DFT results

Formula; Symmetry; Case; Method; Remark; Result
hexafluorobutadiene adsorbed on Ru(0001), with a quarter layer of O in hcp hollows (2×2); -; coverage 0.99 per nm², intact; vdW-DF2; "at best metastable, as a reacted form is lower in r2SCAN+rVV10; a bond of the surface opens"; shortest bond length between an C atom of the adsorbate and an O atom of the surface 1.36 Å
a Si dangling bond (backed by two Si and one O) near the interface of SiO2 on Si0.75Ge0.25(001) strained to Si; -; 0.7 Å into the Si0.75Ge0.25 from interface 2, total charge 0, reaction: Si-H → H in one of that atom's back bonds; HISS; "one path at one site in one model; the same calculation in HSE06 missed its lab check"; "barrier for the forward reaction 2.18 eV; Ea,rev 0.07 eV; energy of the final state relative to the initial state 2.11 eV"
*CH2CCHCCH → *CHCCHCCH + *H over Mo(110); -; -; r²SCAN+rVV10//rev-vdW-DF2; the same calculation in rev-vdW-DF2 missed its lab check; "intrinsic activation energy of the surface step, from the adsorbed reactant 0.22 eV; ETS − E(gas-phase reactant) -6.28 eV"
amorphous Ga-Zn oxide (Ga:Zn = 1:5); -; "Zn atom (bonded to 4 O; 3.66 Å from the defect) at interstitial H (charge -1; as a hydroxyl; nearest metals Zn at 2.3 Å, Zn at 2.4 Å, Ga at 2.5 Å, Zn at 2.5 Å and Zn at 2.6 Å)"; r²SCAN; "not checked against measurements; a learned potential made the glass; it may ionize in a larger cell; metals trap two of the electrons, and in HSE06 such forms are almost never as stable as charge +1; includes a lasting rearrangement of the glass; without the cell's charged background, about 0.2 eV higher per unit of positive charge; with the core hole its sign may differ"; "initial-state chemical shift of the Zn 1s binding energy from its mean in the defect-free film 0.10 eV; initial-state ΔBE(Zn 1s) vs. the same atom without the defect -0.08 eV"
a-Si3N4 with 4.3 NH2/nm² and 4.3 NH/nm²; -; "reaction MoO2Br2 → MoO2Br2* (in which the surface's Si-N bond parts) at a full inhibitor layer of acetylacetone (enol) (bound by Hacac + NH2* → C5H7O2* + NH3; 3.4 per nm²), less one molecule per cell,, 1.16 nm² cell, gas at 10 Pa"; transition-state theory on optB88-vdW//r²SCAN+rVV10; "not checked against measurements; an unconfirmed saddle; its edge-sharing tetrahedra may be unusually reactive; one patch of a glass that a learned potential made; the slab has a lower form; with estimated vibrations"; "log10 of net reaction events per site per second at 250 °C, disregarding competing reactions -9.6; log10 of net reaction events per site per second at 400 °C, disregarding competing reactions -7.5; log10 of net reaction events per site per second at 550 °C, disregarding competing reactions -6.9"
HfO2, tetragonal, S.G. P42/nmc, cation sites 3.12% Sc and 3.12% Ta; -; stress-free, one quasi-random Hf30ScTaO64 cell; PBEsol; the same calculation in r2SCAN+rVV10 missed its lab check; relative energy (polar Pca2_1 phase = 0) 72.9 meV per formula unit
excess Mo atom in non-crystalline Ga2O3; -; charge +4, mean over cells; r²SCAN; "not checked against measurements; a learned potential made the glass; a saddle is unconfirmed; a lower path may be missing"; barrier to diffuse 10 Å from its lowest-energy site 5.24 eV
ZnO; -; complex of an interstitial H atom and a N substitutional on O, charge +1, spin 1/2, about Cs symmetry, nucleus: Zn with 3 O at 1.90 to 1.93 Å and 1 H at 2.09 Å, 2.76 Å from the atom with the most spin; HSE06; the isotropic part lacks core polarization; "⁶⁷Zn HFC tensor eigenvalue of least magnitude -6.64 MHz; principal component of A(⁶⁷Zn) with the second-largest absolute value -9.04 MHz; largest-magnitude principal value of the ⁶⁷Zn hyperfine tensor -9.88 MHz"
hydrogen-covered Si(001)-(2×1) surface, apart from the reaction site, with one gallium atom directly underneath that site; -; reaction Ge2H6(g) → GeH3* + GeH3* (dissociative adsorption) at the two atoms of one dimer (bare Si and bare Si), 2.36 nm² cell; transition-state theory on HSE06-D3(BJ)//r²SCAN+rVV10; r2SCAN+rVV10 missed its lab check on barriers; "lg(r/s⁻¹) per free surface site, gas → TS, 1 Torr, 400 °C 2.2; lg(r/s⁻¹) per free surface site, gas → TS, 1 Torr, 600 °C 2.2; lg(r/s⁻¹) per free surface site, gas → TS, 1 Torr, 800 °C 2.3; lg(r/s⁻¹) per free surface site, gas → TS, 1 Torr, 1000 °C 2.3; lg(k/s⁻¹), adsorbed state → TS, at 400 °C 9.0; lg(k/s⁻¹), adsorbed state → TS, at 600 °C 9.8"
GaAs; #216; P substituting for As at an intrinsic stacking fault (ISF) on (111), charge 0, relative to its site in the bulk; r²SCAN (VASP); not checked against measurements; "relative energy of the site in a hexagonally stacked layer 0.4 Å from the fault centre towards the anion-terminated face 0.008 eV; site energy at 2.9 Å from the fault center toward the cation face (hexagonal stacking) 0.008 eV; relative energy of the site in a cubic-stacked layer 3.7 Å from the fault centre towards the anion-terminated face 0.000 eV; relative energy of the site in a cubic-stacked layer 10.2 Å from the fault centre towards the anion-terminated face 0.000 eV"
bare Si0.5Ge0.5(100), with buckled dimers (p(2×2)); -; "surface Si atom (bonded to 2 Si and Ge, and to N of the adsorbate; 0.6 Å below the adsorbate-free surface's top heavy atom) beside intact adsorbed pyridine, coverage 0.82 per nm²"; PBEsol ΔSCF on r²SCAN+rVV10 geometries; one random arrangement of the alloy; "Si 2p3/2 XPS binding energy referred to the vacuum level of the surface before adsorption and calibrated to a single measured peak 104.81 eV; XPS chemical shift of Si 2p3/2 from the substrate component 0.51 eV"
Si-terminated fluorite CoSi2(111)/N/Si-terminated fluorite CoSi2(111) junction with 8.2 N atoms/nm²; -; listed from the bottom up, close-packed rows parallel, the two leads twinned; r²SCAN; "an idealized interface; a lower structure may exist"; Bader charge transfer per unit area, N (positive when the N donates electrons) -20.1 e/nm²
amorphous InGaZnO4 with a low mass density of 4.75 g cm⁻³; -; "In atom (neighbours O at 2.04, 2.07, 2.14, 2.16 and 2.30 Å; nearest metal Ga at 2.99 Å; 3.68 Å from the defect) at an O vacancy holding one H (charge 0; as H on metal; the missing O was bonded to 2 In and 1 Ga; nearest metals Ga at 1.7 Å, In at 2.7 Å, Zn at 3.3 Å, Ga at 3.3 Å and In at 3.4 Å)"; LAK on r²SCAN geometries; "not checked against measurements; a learned potential made the glass; the isotropic part lacks core polarization"; "¹¹⁵In hyperfine tensor average (Axx + Ayy + Azz)/3 56.5 MHz; weakest principal hyperfine coupling to the indium-115 nucleus 55.0 MHz; principal hyperfine parameter Aii of ¹¹⁵In (second largest in magnitude) 55.6 MHz; principal ¹¹⁵In hyperfine coupling constant of greatest magnitude 59.0 MHz"
gaseous RuF3; -; name: ruthenium trifluoride; ωB97X-D3(BJ); -; zero-point energy 0.156 eV
Br–Re pair (neutral atoms, isolated); -; lowest electronic state found, spin-unrestricted; scalar-relativistic r²SCAN; -; "⟨S²⟩ at 0.35 Å 2.01; ⟨S²⟩ at 0.4 Å 2.01; ⟨S²⟩ at 0.45 Å 2.02; ⟨S²⟩ at 0.5 Å 2.05; ⟨S²⟩ at 0.6 Å 2.02; ⟨S²⟩ at 0.7 Å 2.01"
perovskite LaYbO3; -; stress-free, space group Pnma, pseudocubic axes a ≤ b ≤ c; r²SCAN+rVV10; this method missed its lab check; "wavenumber of the soft transverse optical phonon polarised along a 129 1/cm; b-axis soft-mode frequency 129 1/cm; soft TO mode frequency for E ∥ c 87 1/cm; soft-mode fraction of the ionic dielectric constant along a 0.21; relative contribution of the soft mode to the lattice dielectric constant along b 0.21; soft-mode fraction of the ionic dielectric constant along c 0.44"